Simulation summary

Formula & Symmetry & System & Theory & Remark & Result \\
\hline
layered hexagonal GaN doped with 33.3 cat% La, held flat & - & in-plane lattice fixed to that of wurtzite (0001) at +3% biaxial strain, one Ga$_{32}$La$_{16}$N$_{48}$ special quasirandom structure & DFT (PBEsol) & not checked against measurements & energy relative to the wurtzite film 254.1 meV per formula unit \\
gaseous Mo(PH3) & - & name: (phosphine)molybdenum & CCSD(T)//ωB97X-D3(BJ) & not checked against measurements; a species has a lower, rearranged form & vertical ionization energy 5.64 eV; adiabatic ionization energy 5.60 eV; vertical electron affinity 0.47 eV \\
the reaction CH3C(C)(CH2)NH2* → CH3C(C)NH2* + CH2* on Co(0001) & - & - & r2SCAN+rVV10//rev-vdW-DF2 & the same calculation in rev-vdW-DF2 missed its lab check & activation barrier from the adsorbed reactant 0.43 eV \\
amorphous In-Ga-Zn oxide (In:Ga:Zn = 5:1:3) & - & In atom (bonded to 6 O; 3.91 Å from the defect) at an O vacancy holding two H (charge 0; as two H on metals; the missing O was bonded to 2 In and 1 Zn; nearest metals In at 2.1 Å, In at 2.1 Å, Zn at 2.2 Å, In at 3.2 Å and Zn at 3.2 Å) & DFT (r2SCAN) & not checked against measurements; a learned potential made the glass; with the core hole its sign may differ & initial-state In 1s binding-energy shift (relative to its element's mean in the defect-free film) -0.07 eV; initial-state In 1s binding-energy shift (relative to the same atom without the defect) 0.01 eV \\
SiHCl$_2$/Rh(111) adsorption system & - & - & RPBE//rev-vdW-DF2 & the same calculation in rev-vdW-DF2 missed its lab check & formation energy (against HCl(g), SiH4(g) and H2(g)) -2.08 eV \\
a-InGaZnO$_4$ at a low density of 4.75 g/cm³ & - & Zn atom (bonded to 4 O; to 3 O without the defect; 2.45 Å from the defect) at interstitial H (charge -1; as a hydroxyl; nearest metals Zn at 2.4 Å, In at 2.7 Å, Ga at 3.0 Å, Zn at 3.4 Å and Zn at 4.0 Å) & DFT (r2SCAN) & such values missed their lab check; a learned potential made the glass; metals trap two of the electrons, and in HSE06 such forms are almost never as stable as charge +1; includes a lasting rearrangement of the glass & quadrupole coupling C_Q of ⁶⁷Zn 45.8 MHz; field-gradient asymmetry η 0.32 \\
CH$_3$C(C)OH/Cu(111) adsorption system & - & - & RPBE//rev-vdW-DF2 & the same calculation in rev-vdW-DF2 missed its lab check & formation energy (against CH4(g), H2O(g) and H2(g)) 4.94 eV \\
Ru(0001) (clean surface) & - & reaction Ru(tmm)(CO)3 → C7H5O3Ru* + H* (by C-H scission; Ru(tmm)(CO)3 = tricarbonyl(trimethylenemethane)ruthenium) at a full inhibitor layer of 1-hexyne (bound by BuCCH → C6H9* + ½ H2; 6.3 per nm²), lateral cell area 1.57 nm², under 10 Pa of gas & transition-state theory on r2SCAN+rVV10 & not checked against measurements; a structure isn't fully relaxed; from a constrained structure, not a true saddle; with estimated vibrations & log10 of the prefactor of the reaction from the adsorbed state in s⁻¹ (250 °C) 12.5; log10 of the rate constant of the reaction from the adsorbed state in s⁻¹ (250 °C) -65.7 \\
a-SiO$_2$ terminated by OH at an areal density of 4.1 nm⁻² & - & band of the O-H stretch of hydrogen-bonded OH bonded to Si (the higher in wavenumber of 2 such; one mode per cell) at the reacting site before the step O-H* + SiMe2(NMe2)2 → O-SiMe(NMe2)2* + CH4, simulation cell of 1.5 nm² & DFT (PBEsol) & such values missed their lab check in r2SCAN+rVV10; one small patch, and a learned potential made the glass & harmonic wavenumber 3364 cm-1 \\
indium zinc oxide (amorphous, 2 In per 1 Zn) & - & H atom (neighbours Zn at 1.72 Å (which has 4 O); nearest O at 2.31 and 2.35 Å) with the most spin in its sphere at interstitial H (charge 0; as H on metal; nearest metals Zn at 1.7 Å, Zn at 2.4 Å, In at 2.8 Å, In at 3.1 Å and Zn at 3.2 Å) & DFT (r2SCAN) & a learned potential made the glass; the structure isn't a minimum in HSE06; this form is never the stable one in HSE06 & isotropic ¹H hyperfine coupling 957 MHz; principal ¹H hyperfine value (smallest in size) 956 MHz; principal ¹H hyperfine value (middle in size) 957 MHz; principal ¹H hyperfine value (largest in size) 958 MHz \\
reaction Ni(CO)4* → Ni(CO)3* + CO* on Al/Ni-terminated NiAl(110) precovered with 4.3 C2H5 per nm² & - & A = 0.94 nm² & rev-vdW-DF2 & this method missed its lab check on clean surfaces' barriers; the layer rearranges into a higher form than its reference, and a lower one may exist; it binds differently on the clean surface & energy of the transition state less that on the clean surface, both relative to the gas 0.78 eV \\
gallium-doped In$_2$O$_3$ (Ia-3) containing 9.5×10²⁰ cm⁻³ of substitutional Ga_In (3.12% of that sublattice) & - & neutral dopants periodically arranged on sites of symmetry -3 with 6-fold oxygen coordination, undoped lattice constants from r2SCAN, SOC omitted & HSE06 on r2SCAN geometries & this method missed its lab check; another form is close in energy, and other methods may prefer it & calculated change in the band gap on doping (between the host-like band edges) -0.028 eV \\
W on In's site with added H near the interface of amorphous Al2O3 on bixbyite In2O3(001) & - & 0.9 Å into the bixbyite In2O3 from interface 1 & hybrid DFT (HSE06) & one site in one model; the passivant doesn't stay bonded at the defect; its depth differs with its charge; this method missed its lab check & isotropic W-183 hyperfine coupling of the atom with the most spin (charge state +2) -72.6 MHz \\
amorphous Al$_2$O$_3$ sandwiched between TaN(001) electrodes with 4.8 additional O atoms/nm² & - & Ta atom (bonded to 1 O at 2.02 Å and 5 N at 2.14 to 2.34 Å; bonded to the added O; 4.3 Å into the electrode from the electrode's outer plane) at interstitial O (3.3 Å into the electrode from the electrode's outer plane) in a stack & PBEsol ΔSCF on r2SCAN geometries & atoms' shifts narrowly missed their lab check; one small model of the interface; the stack has a lower, rebuilt form; includes a wider rearrangement of the stack & difference of the Ta 4f binding energy from that of gaseous TaF5 (the solid's counted from the Fermi level, and the gas's from the vacuum level) -11.35 eV; core-level Ta 4f binding-energy shift (relative to the mean line inside the electrode without the defect) -0.07 eV; initial-state part of the Ta 4f shift (relative to the mean line inside the electrode without the defect) -0.10 eV; final-state (screening) part of the Ta 4f shift (relative to the mean line inside the electrode without the defect) 0.03 eV \\
Al/Rh-terminated RhAl(110) with an adlayer of F atoms & - & A = 1.01 nm² & rev-vdW-DF2 & not checked against measurements & mean formation energy per adsorbate (1.0 per nm², against F2(g)) -3.54 eV; mean formation energy per adsorbate (4.0 per nm², against F2(g)) -3.63 eV; mean formation energy per adsorbate (5.9 per nm², against F2(g)) -3.60 eV; mean formation energy per adsorbate (7.9 per nm², against F2(g)) -3.57 eV \\
Ti-substituted Pca2₁ Hf$_{0.5}$Zr$_{0.5}$O$_2$, 6.25% of cation sites & - & (001) film with ε$_{xx}$ = ε$_{yy}$ = 0% in the film plane, one Hf$_{15}$Zr$_{15}$Ti$_2$O$_{64}$ SQS supercell, homogeneous reversal, former spacer layers carrying the polarization afterwards and former polar layers acting as spacers & r2SCAN+rVV10 & - & volume per cation site (at the transition state) 33.31 Å³; calculated band gap (at the transition state) 3.6 eV \\
monoclinic HfO$_2$ & P2$_1$/c & Se$_{O}$ center, O site, CN = 3 (Hf), d$_{avg}$ = 2.08 Å, M = 1 μB (q = +3), 0 μB (q = +2) & DFT (r2SCAN) & it has rearranged away from the named sites; one charge is never the lowest (negative U) & mass-weighted displacement ΔQ between the charge states (+3/+2) 3.31 amu^½ Å; largest displacement of an atom between the charge states (+3/+2) 0.21 Å \\
Ti-for-Ni substitution at the (110) twin interface in MnP-type NiSi & - & preferred segregation site, areal solute density 1/0.68 nm⁻² & DFT (r2SCAN) & - & shortest Ti-Si distance from the solute 2.42 Å; shortest Ti-Ni distance from the solute 2.52 Å; Bader charge of the Ti solute 1.28 e; Voronoi volume of the Ti solute 12.8 Å³ \\
V_O defect in the interface region of a-SiO$_2$ on a-InGaZnO$_4$, interface model 2 & - & 1.8 Å into the amorphous SiO2 from interface 1, total charge +1, reaction: among the atoms of Si-H-Si, a step that breaks In-O, In-O, Zn-O, O-Si and Si-H and forms In-O, In-O, Si-Si and O-H & hybrid DFT (HSE06) & one path at one site in one model; the products have a lower arrangement; not checked against measurements & reaction energy (final less initial state) 1.77 eV \\
gaseous Zr(OMe) & - & name: methoxozirconium & ωB97M-V//ωB97X-D3(BJ) & - & change in the cation's energy on relaxing from the neutral's geometry -0.04 eV; change in the anion's energy on relaxing from the neutral's geometry -0.10 eV \\
breaking of the In–O bond in the [In(OH)$_3$-OSi(OH)$_3$]⁻ cluster model of indium silicate by aqueous OH⁻ & - & hydrolytic pathway, 1 M etchant, 3 added explicit waters & PBE0-D3(BJ)/SMD//B3LYP-D4 & this method missed its lab check; continuum solvation is poor at so high a charge; includes the metal's uptake of water; the metal may hold too few waters; forms with a further bridge, which can be much lower, were left out & Gibbs energy of the reactant complex relative to the separated reactants (25 °C) -7.7 kJ/mol; Gibbs energy of the transition state relative to the separated reactants (In-O breaks, 25 °C) 24.8 kJ/mol; Gibbs energy of the product complex relative to the separated reactants (25 °C) 7.7 kJ/mol \\
H-passivated GaN(000-1) & - & reaction In(CH3)3(g) + H* → In(CH3)2* + CH4(g) (exchange with a surface group; the molecule's C atom bonds to the surface group's H atom, and the rest of the molecule stays on the surface) at a surface N atom, H coverage of 3/4 monolayer, surface supercell of 1.05 nm² & transition-state theory on RPBE//r2SCAN+rVV10 & not checked against measurements & log10 of the rate of crossing the barrier in s⁻¹ (from the gas at 1 Torr, per free site, 700 °C) -3.8; log10 of the rate of crossing the barrier in s⁻¹ (from the gas at 1 Torr, per free site, 900 °C) -3.1; log10 of the rate of crossing the barrier in s⁻¹ (from the gas at 1 Torr, per free site, 1100 °C) -2.5; log10 of the rate constant of crossing the barrier in s⁻¹ (from the adsorbed state, 700 °C) 8.0; log10 of the rate constant of crossing the barrier in s⁻¹ (from the adsorbed state, 900 °C) 9.1; log10 of the rate constant of crossing the barrier in s⁻¹ (from the adsorbed state, 1100 °C) 9.8 \\
gas-phase reaction Ru(tmm)(CO)2 + SiH(OSiH3)3 → RuH(Si(OSiH3)3)(tmm)(CO)2 & - & second reactant: a molecular model of a hydride; surface modeled: silica; tmm: trimethylenemethane & ωB97X-D3(BJ) & a species has a lower, rearranged form; the bond is only partly broken in the product & H-Si distance (broken bond, in the product) 1.77 Å; H-Si Mayer bond order (broken bond, in the product) 0.40 \\
β-Si$_3$N$_4$(0001) surface terminated with 6.0 OH nm⁻² and 6.0 NH nm⁻² & - & reaction O-H* + Ru(PhEt)(Et-chd) → O-Ru(Et-chd)(PhEt·H)* (Ru(PhEt)(Et-chd) = (1-ethyl-1,4-cyclohexadiene)(ethylbenzene)ruthenium), supercell area of 1.50 nm² & HSE06-D3(BJ)//r2SCAN+rVV10 & r2SCAN+rVV10 missed its lab check on barriers; a lower path may exist; the slab has a lower form & activation barrier (from the adsorbed state) 1.49 eV; transition-state energy (relative to the separated reactants) 0.54 eV \\
gas-phase dissociative electron attachment e⁻ + ZrCpCl3 → ZrCpCl2 + Cl⁻ & - & - & PBE0-D3(BJ)//ωB97X-D3(BJ) & not checked against measurements & thermochemical threshold energy at 0 K 1.16 eV \\
the gas-phase dissociation RuEt(CO)2 → RuEt(CO) + CO & - & - & PBE0-D3(BJ)//ωB97X-D3(BJ) & not checked against measurements & bond dissociation energy at 0 K 2.02 eV \\
4H-SiC substrate with its polar faces covered by nitrided SiO$_2$ & - & C atom (bonded to 1 C at 1.69 Å and 3 Si at 1.91 to 1.96 Å; bonded to the added C; 6.3 Å into the 4H-SiC from the interface at the Si face (0001) of 4H-SiC) at C on Si's site (charge 0; 5.8 Å into the 4H-SiC from the interface at the Si face (0001) of 4H-SiC) in a stack & PBEsol ΔSCF on HSE06 geometries & atoms' shifts narrowly missed their lab check; one small model of the interface & core-level C 1s binding-energy shift (relative to the mean line inside the 4H-SiC without the defect) 0.62 eV; initial-state part of the C 1s shift (relative to the mean line inside the 4H-SiC without the defect) 0.80 eV; final-state (screening) part of the C 1s shift (relative to the mean line inside the 4H-SiC without the defect) -0.18 eV \\
pair of neutral In and Sn atoms in vacuum & - & lowest electronic state found, relative to the separated-atom limit & scalar-relativistic CCSD(T) & not checked against measurements & interaction energy (1.6 Å apart) 20.60 eV; interaction energy (1.8 Å apart) 8.375 eV; interaction energy (2 Å apart) 2.833 eV; interaction energy (2.2 Å apart) 0.249 eV; interaction energy (2.4 Å apart) -1.169 eV \\
freestanding (101)-oriented Hf$_{0.5}$Zr$_{0.5}$O$_2$ thin film 8 cation layers thick, cut from the ferroelectric orthorhombic Pca2_1 phase & - & polar axis c, Hf and Zr in alternate planes, with 1 × (O replaced by N on the positive face and H⁺ added on the negative face) per 37 Å² cell & HSE06 on r2SCAN+rVV10 geometries & not checked against measurements & surface energy (mean of both faces, relative to the crystal and free NH3 and H2O at 0 K) 1.9 J/m²; energy relative to the bulk monoclinic (P21/c) phase and free NH3 and H2O at 0 K 611.4 meV per cation; energy of the crystal that it was cut from relative to the bulk monoclinic (P21/c) phase 66.5 meV per cation; energy change from the bare film (per pair of charges put on the faces, taking up NH3 and giving off H2O, negative if favorable) 0.469 eV \\
electron-impact cracking of WO$_2$(OH) gas to WO$_2$⁺ + OH + 2e⁻ & - & - & B2GP-PLYP-D3(BJ)//ωB97X-D3(BJ) & not checked against measurements & thermochemical threshold energy at 0 K 13.91 eV \\
electron-impact ion-pair formation from gas-phase NbCl$_5$(OH$_2$) giving NbCl$_4$(OH$_2$)⁺ and Cl⁻ & - & - & r2SCAN-D4//ωB97X-D3(BJ) & not checked against measurements & thermochemical threshold energy at 0 K 6.81 eV \\
indium zinc oxide (amorphous, 1 In per 2 Zn) & - & O atom (bonded to 2 In and 2 Zn at 2.00 to 2.33 Å), defect-free, melt-quenched sample 1 & r2SCAN with semicore states & such values missed their lab check; a learned potential made the glass & quadrupole coupling C_Q of ¹⁷O 2.37 MHz \\